## Ti3Mo3Ge2Si (P-62m)
PBEsol results
volume: 15.1 Å³ per atom

## ZrAg4 (C2/m)
PBEsol results
remark: doubtful: it relaxed to a cell whose proportions differ from the given one's by over 8%
volume: 17.5 Å³ per atom

## Sc2In2TeSe3 (R3m)
PBEsol results
volume: 25.6 Å³ per atom

## tin germanide (SnGe2) (C2/m)
PBEsol results
volume: 26.6 Å³ per atom

## Ti3CoIr2Rh3Al3 (Imm2)
PBEsol results
volume: 13.6 Å³ per atom

## zirconium tin sulfide (ZrSnS4) (Pmn21)
rev-vdW-DF2 results
volume: 23.1 Å³ per atom

## In4GaAs2N3 (C2/m)
r²SCAN results
volume: 16.6 Å³ per atom

## La2Bi2O4IBr3 (I4mm)
r2SCAN+D3(BJ) results
volume: 22.7 Å³ per atom